DFT results

MgCu2In, (110)-cut slab, roughly 11 Å in thickness, outermost Cu sites occupied by Au by HSE06 hybrid DFT (remark: doubtful) → work function 4.18 eV
Ti3V2N4 (C2/m), (110) slab, 11.1 Å thick by r2SCAN meta-GGA → work function 3.86 eV
Pt7AlGe2 (I4/mmm), (100) slab, 6.0 Å thick by HSE06 hybrid DFT → work function 5.00 eV
RhPt3Sb8 (R-3), (0001) surface, 11.1 Å film by GGA-PBEsol → work function 4.52 eV
YPd6Zn5, (010)-cut slab, thickness ≈ 12 Å, indexed as {110} in the underlying tetragonal cell, Li substituted for the outermost Pd by HSE06 hybrid DFT → work function 3.76 eV
CaRuRhC2 (I-4m2), (100) slab, 14.8 Å thick by SOGGA → work function 4.66 eV
BaSr2Pd (Cmcm), (001) surface, 20.7 Å film by r2SCAN meta-GGA → work function 2.46 eV
LaSb, (110)-cut slab, roughly 15 Å in thickness, outermost La sites occupied by Lu by HSE03 → work function 4.03 eV
La3IrSn3Ge2 (P-62m), (10-10) slab, 19.8 Å thick by r2SCAN meta-GGA (remark: doubtful: the cells may differ in a second way, such as a distortion that only some of them made, so their differences needn't come from the stated change) → work function 2.66 eV
FeSn4 (P4/mcc), (101) slab, 8.5 Å thick by HSE06 hybrid DFT (remark: doubtful) → work function 4.19 eV
GeSiCSn (Pmm2), (010) surface, 13.2 Å film by HSE12s → work function 4.20 eV
Fe3Co2Ni3 (P4mm), (110) slab, 8.6 Å thick by GAM → work function 4.35 eV
CdS (P42/mnm), (110) slab, 7.5 Å thick by r2SCAN+SOC → work function 4.85 eV; vs experiment: CdS (P63mc): work function = 4.7 eV
Y2Ni2Sn, (100)-cut slab, ca. 7 Å thick, in the ordered crystal's own setting, outermost Ni sites occupied by Ir by GGA-PBEsol → work function 3.17 eV
LiSbS (P21/m), (010) slab, 10.9 Å thick by N12 → work function 3.82 eV
Y2PtGa2 (C2/m), (010) slab, 6.4 Å thick by r2SCAN meta-GGA → work function 3.83 eV
Zr2Ni7 (C2/m), (001) slab, 6.0 Å thick by r2SCAN meta-GGA → work function 4.91 eV
BaAg2Sn2 (I4/mmm), (100) surface, 7.2 Å film by r2SCAN+SOC → work function 3.72 eV
Sr6Rh2Ag (P-31m), (11-20) slab, 14.7 Å thick by GGA-PBEsol → work function 2.43 eV
Mn3Ga2Al (Cmmm), (100) surface, 5.7 Å film by HSE06 hybrid DFT (remark: doubtful) → work function 4.29 eV
Ti3W2Zn, (110)-cut slab, roughly 9 Å in thickness, outermost Ti sites occupied by Hf by BEEF-vdW → work function 4.59 eV
Zr4CN3 (P4/mmm), (110) surface, 6.9 Å film by HSE06 hybrid DFT → work function 2.31 eV
VS (P-6m2), (11-20) slab, 9.3 Å thick by r2SCAN meta-GGA (remark: doubtful) → work function 3.94 eV
La6GaSn2, (10-10)-cut slab, slab thickness of about 7 Å, surface indexed in the ordered cell by HSE06 hybrid DFT → work function 2.79 eV
V5Pd (C2/m), (100) slab, 17.7 Å thick by GGA-PBEsol → work function 3.99 eV
PtFeO2, (11-20) film, about 8 Å thick (on the ordered crystal's own axes), with Co for the outermost Fe by HSE03 (remark: doubtful: this k-mesh is coarse for a metal) → work function 4.70 eV
CaCu4Zn4 (I4/m), (101) slab, 3.8 Å thick by DFT-LDA → work function 4.22 eV
Y6Ru5Ag (Immm), (001) surface, 14.3 Å film by HSE06 hybrid DFT → work function 3.56 eV
ZrIrCuAl (F-43m), (110) slab, 6.6 Å thick by HSE06 hybrid DFT → work function 3.91 eV
MgZr3 (Pmmn), (100) slab, 10.3 Å thick by GGA-PBEsol → work function 4.15 eV
La2In (Pnma), (001) surface, 19.5 Å film by HSE06 hybrid DFT → work function 3.24 eV
CoNi2Sn4 (C2/m), (001) slab, 10.0 Å thick by r2SCAN meta-GGA → work function 4.17 eV